Calculated properties

Cr1 Ir2 Ta1 (space group I4/mmm, tetragonal), Mössbauer signal from 193Ir nuclei by r2SCAN => quadrupolar splitting for Ir 0.53 mm/s, principal component of the electric field gradient at the iridium site 3.44 ×10²¹ V/m², EFG asymmetry parameter η at the Ir site 0.21
AuSn4 (space group I41/a), 197Au Mössbauer spectrum by r2SCAN => quadrupolar splitting for Au 0.09 mm/s
Ir2 Ni1 Rh1 (space group C2/m, monoclinic), Mössbauer signal from 193Ir nuclei by r2SCAN => quadrupolar splitting for Ir 0.85 mm/s, principal component of the electric field gradient at the iridium site 5.53 ×10²¹ V/m², EFG asymmetry parameter η at the Ir site 0.00
SrCaIr2N2 (space group P-4m2), 193Ir Mössbauer spectrum by r2SCAN => quadrupolar splitting for Ir -8.65 mm/s, principal component of the electric field gradient at the iridium site -56.1 ×10²¹ V/m², EFG asymmetry parameter η at the Ir site 0.05
Y5AgSn3 (space group P63/mcm), 119Sn Mössbauer spectrum by r2SCAN => quadrupolar splitting for Sn -0.75 mm/s, principal component of the electric field gradient at the tin site 8.99 ×10²¹ V/m², EFG asymmetry parameter η at the Sn site 0.09
Au1 Ba3 N1 (space group P2_1/m, monoclinic), Mössbauer signal from 197Au nuclei by r²SCAN+rVV10 => quadrupolar splitting for Au -2.09 mm/s, principal component of the electric field gradient at the gold site -19.7 ×10²¹ V/m², EFG asymmetry parameter η at the Au site 0.08
Gd1 Ir1 O6 Rb2 (space group Fm-3m, cubic), Mössbauer signal from 193Ir nuclei by r2SCAN => quadrupolar splitting for Ir -0.56 mm/s, principal component of the electric field gradient at the iridium site -3.61 ×10²¹ V/m², EFG asymmetry parameter η at the Ir site 0.00
Br5 Ir1 Ra5 (space group C2/m, monoclinic), Mössbauer signal from 193Ir nuclei by r²SCAN+rVV10 => quadrupolar splitting for Ir 5.61 mm/s, principal component of the electric field gradient at the iridium site 36.0 ×10²¹ V/m², EFG asymmetry parameter η at the Ir site 0.26
Au1 Pb4 Rb3 (space group Pmmn, orthorhombic), Mössbauer signal from 197Au nuclei by r2SCAN => quadrupolar splitting for Au -4.05 mm/s, principal component of the electric field gradient at the gold site -38.1 ×10²¹ V/m², EFG asymmetry parameter η at the Au site 0.12
Fe1 Ga2 Ir4 Ni1 (space group P4/mmm, tetragonal), Mössbauer signal from 193Ir nuclei by r2SCAN => quadrupolar splitting for Ir 0.07 mm/s, principal component of the electric field gradient at the iridium site 0.40 ×10²¹ V/m², EFG asymmetry parameter η at the Ir site 0.98
Ag1 Au2 Ca1 Ga2 (space group P-3m1, trigonal), Mössbauer signal from 197Au nuclei by r2SCAN => quadrupolar splitting for Au 1.69 mm/s, principal component of the electric field gradient at the gold site 15.9 ×10²¹ V/m², EFG asymmetry parameter η at the Au site 0.00
Au1 Ge3 Te4 Y8 (space group R-3m, rhombohedral), Mössbauer signal from 197Au nuclei by r²SCAN+rVV10 => quadrupolar splitting for Au -1.21 mm/s, principal component of the electric field gradient at the gold site -11.4 ×10²¹ V/m², EFG asymmetry parameter η at the Au site 0.00